Computed values

At the DFT (r2SCAN) level, amorphous Fe71B23C6 (remark: a learned potential made the glass) shows a harmonic phonon specific heat at 500 K of 0.540 J g⁻¹ K⁻¹ and a harmonic phonon specific heat at 600 K of 0.552 J g⁻¹ K⁻¹.

According to r2SCAN+rVV10, amorphous Ge23Sb11Se42S24 (remark: a learned potential made the glass) has a harmonic phonon specific heat at 100 K of 0.222 J g⁻¹ K⁻¹, a harmonic phonon specific heat at 150 K of 0.272 J g⁻¹ K⁻¹, a harmonic phonon specific heat at 200 K of 0.300 J g⁻¹ K⁻¹, a harmonic phonon specific heat at 250 K of 0.316 J g⁻¹ K⁻¹, a harmonic phonon specific heat at 300 K of 0.326 J g⁻¹ K⁻¹ and a harmonic phonon specific heat at 400 K of 0.336 J g⁻¹ K⁻¹.

At the DFT (r2SCAN) level, amorphous Zr54W28Al18 (remark: a learned potential made the glass) shows a harmonic phonon specific heat at 500 K of 0.231 J g⁻¹ K⁻¹ and a harmonic phonon specific heat at 600 K of 0.233 J g⁻¹ K⁻¹.

At the r2SCAN+rVV10 level, amorphous (Nb2O5)0.259(WO3)0.503(La2O3)0.14(SiO2)0.098 (remark: a learned potential made the glass) shows a harmonic phonon specific heat at 100 K of 0.172 J g⁻¹ K⁻¹, a harmonic phonon specific heat at 150 K of 0.243 J g⁻¹ K⁻¹, a harmonic phonon specific heat at 200 K of 0.297 J g⁻¹ K⁻¹, a harmonic phonon specific heat at 250 K of 0.339 J g⁻¹ K⁻¹, a harmonic phonon specific heat at 300 K of 0.370 J g⁻¹ K⁻¹ and a harmonic phonon specific heat at 400 K of 0.414 J g⁻¹ K⁻¹.

According to r2SCAN+rVV10, amorphous Ge8S83Te9 (remark: a learned potential made the glass) has a harmonic phonon specific heat at 100 K of 0.309 J g⁻¹ K⁻¹, a harmonic phonon specific heat at 150 K of 0.393 J g⁻¹ K⁻¹, a harmonic phonon specific heat at 200 K of 0.447 J g⁻¹ K⁻¹, a harmonic phonon specific heat at 250 K of 0.481 J g⁻¹ K⁻¹, a harmonic phonon specific heat at 300 K of 0.503 J g⁻¹ K⁻¹ and a harmonic phonon specific heat at 400 K of 0.529 J g⁻¹ K⁻¹.

According to r2SCAN+rVV10, amorphous (HfO2)0.584(SiO2)0.292(La2O3)0.124 (remark: a learned potential made the glass) has a harmonic phonon specific heat at 500 K of 0.390 J g⁻¹ K⁻¹ and a harmonic phonon specific heat at 600 K of 0.405 J g⁻¹ K⁻¹.

At the r2SCAN+rVV10 level, amorphous Si0.66Al0.34O0.483N0.898 (remark: a learned potential made the glass) shows a harmonic phonon specific heat at 100 K of 0.186 J g⁻¹ K⁻¹, a harmonic phonon specific heat at 150 K of 0.345 J g⁻¹ K⁻¹, a harmonic phonon specific heat at 200 K of 0.490 J g⁻¹ K⁻¹, a harmonic phonon specific heat at 250 K of 0.615 J g⁻¹ K⁻¹, a harmonic phonon specific heat at 300 K of 0.720 J g⁻¹ K⁻¹ and a harmonic phonon specific heat at 400 K of 0.874 J g⁻¹ K⁻¹.

According to r2SCAN+rVV10, amorphous Si0.93Zr0.07O0.348N1.101 (remark: a learned potential made the glass) has a harmonic phonon specific heat at 100 K of 0.171 J g⁻¹ K⁻¹, a harmonic phonon specific heat at 150 K of 0.311 J g⁻¹ K⁻¹, a harmonic phonon specific heat at 200 K of 0.441 J g⁻¹ K⁻¹, a harmonic phonon specific heat at 250 K of 0.554 J g⁻¹ K⁻¹, a harmonic phonon specific heat at 300 K of 0.650 J g⁻¹ K⁻¹ and a harmonic phonon specific heat at 400 K of 0.793 J g⁻¹ K⁻¹.

At the r2SCAN+rVV10 level, amorphous (In2O3)0.786(ZnO)0.214 (remark: a learned potential made the glass) shows a harmonic phonon specific heat at 500 K of 0.423 J g⁻¹ K⁻¹ and a harmonic phonon specific heat at 600 K of 0.434 J g⁻¹ K⁻¹.

According to r2SCAN+rVV10, amorphous (ZnO)0.806(WO3)0.147(Ga2O3)0.047 (remark: a learned potential made the glass) has a harmonic phonon specific heat at 500 K of 0.505 J g⁻¹ K⁻¹ and a harmonic phonon specific heat at 600 K of 0.520 J g⁻¹ K⁻¹.

At the DFT (r2SCAN) level, amorphous Mo52Ta26Si22 (remark: a learned potential made the glass) shows a harmonic phonon specific heat at 500 K of 0.234 J g⁻¹ K⁻¹ and a harmonic phonon specific heat at 600 K of 0.236 J g⁻¹ K⁻¹.

According to r2SCAN+rVV10, amorphous (TiO2)0.62(PbO)0.38 (remark: a learned potential made the glass) has a harmonic phonon specific heat at 500 K of 0.438 J g⁻¹ K⁻¹ and a harmonic phonon specific heat at 600 K of 0.452 J g⁻¹ K⁻¹.

According to r2SCAN+rVV10, amorphous Ge38Te24S38 (remark: a learned potential made the glass) has a harmonic phonon specific heat at 100 K of 0.220 J g⁻¹ K⁻¹, a harmonic phonon specific heat at 150 K of 0.271 J g⁻¹ K⁻¹, a harmonic phonon specific heat at 200 K of 0.300 J g⁻¹ K⁻¹, a harmonic phonon specific heat at 250 K of 0.316 J g⁻¹ K⁻¹, a harmonic phonon specific heat at 300 K of 0.327 J g⁻¹ K⁻¹ and a harmonic phonon specific heat at 400 K of 0.338 J g⁻¹ K⁻¹.

At the r2SCAN+rVV10 level, amorphous Ga15Sb13Te72 (remark: a learned potential made the glass) shows a harmonic phonon specific heat at 100 K of 0.173 J g⁻¹ K⁻¹, a harmonic phonon specific heat at 150 K of 0.192 J g⁻¹ K⁻¹, a harmonic phonon specific heat at 200 K of 0.200 J g⁻¹ K⁻¹, a harmonic phonon specific heat at 250 K of 0.204 J g⁻¹ K⁻¹, a harmonic phonon specific heat at 300 K of 0.206 J g⁻¹ K⁻¹ and a harmonic phonon specific heat at 400 K of 0.208 J g⁻¹ K⁻¹.

At the r2SCAN+rVV10 level, amorphous (SiO2)0.788(Y2O3)0.145(Al2O3)0.067 (remark: a learned potential made the glass) shows a harmonic phonon specific heat at 500 K of 0.800 J g⁻¹ K⁻¹ and a harmonic phonon specific heat at 600 K of 0.846 J g⁻¹ K⁻¹.

According to DFT (r2SCAN), amorphous Ti50Zr50 (remark: a learned potential made the glass) has a harmonic phonon specific heat at 500 K of 0.352 J g⁻¹ K⁻¹ and a harmonic phonon specific heat at 600 K of 0.354 J g⁻¹ K⁻¹.

According to r2SCAN+rVV10, amorphous (SiO2)0.88(ZrO2)0.12 (remark: a learned potential made the glass) has a harmonic phonon specific heat at 500 K of 0.875 J g⁻¹ K⁻¹ and a harmonic phonon specific heat at 600 K of 0.931 J g⁻¹ K⁻¹.

According to r2SCAN+rVV10, amorphous In17As21Te9Se53 (remark: a learned potential made the glass) has a harmonic phonon specific heat at 500 K of 0.277 J g⁻¹ K⁻¹ and a harmonic phonon specific heat at 600 K of 0.279 J g⁻¹ K⁻¹.

At the r2SCAN+rVV10 level, amorphous Ag11Sb33Te17S39 (remark: a learned potential made the glass) shows a harmonic phonon specific heat at 500 K of 0.284 J g⁻¹ K⁻¹ and a harmonic phonon specific heat at 600 K of 0.285 J g⁻¹ K⁻¹.

At the DFT (r2SCAN) level, amorphous Fe77Mo10B13 (remark: a learned potential made the glass) shows a harmonic phonon specific heat at 500 K of 0.437 J g⁻¹ K⁻¹ and a harmonic phonon specific heat at 600 K of 0.443 J g⁻¹ K⁻¹.

At the r2SCAN+rVV10 level, amorphous Ge31Te37Se32 (remark: a learned potential made the glass) shows a harmonic phonon specific heat at 500 K of 0.258 J g⁻¹ K⁻¹ and a harmonic phonon specific heat at 600 K of 0.260 J g⁻¹ K⁻¹.

At the DFT (r2SCAN) level, amorphous Ni50Ta20B30 (at.%) (remark: a learned potential made the glass) shows a harmonic phonon specific heat at 100 K of 0.159 J g⁻¹ K⁻¹, a harmonic phonon specific heat at 150 K of 0.218 J g⁻¹ K⁻¹, a harmonic phonon specific heat at 200 K of 0.258 J g⁻¹ K⁻¹, a harmonic phonon specific heat at 250 K of 0.284 J g⁻¹ K⁻¹, a harmonic phonon specific heat at 300 K of 0.302 J g⁻¹ K⁻¹ and a harmonic phonon specific heat at 400 K of 0.325 J g⁻¹ K⁻¹.

According to r2SCAN+rVV10, amorphous Ge13Te37S50 (remark: a learned potential made the glass) has a harmonic phonon specific heat at 100 K of 0.217 J g⁻¹ K⁻¹, a harmonic phonon specific heat at 150 K of 0.263 J g⁻¹ K⁻¹, a harmonic phonon specific heat at 200 K of 0.290 J g⁻¹ K⁻¹, a harmonic phonon specific heat at 250 K of 0.306 J g⁻¹ K⁻¹, a harmonic phonon specific heat at 300 K of 0.316 J g⁻¹ K⁻¹ and a harmonic phonon specific heat at 400 K of 0.327 J g⁻¹ K⁻¹.

At the DFT (r2SCAN) level, amorphous Fe69B31 (remark: a learned potential made the glass) shows a harmonic phonon specific heat at 500 K of 0.550 J g⁻¹ K⁻¹ and a harmonic phonon specific heat at 600 K of 0.563 J g⁻¹ K⁻¹.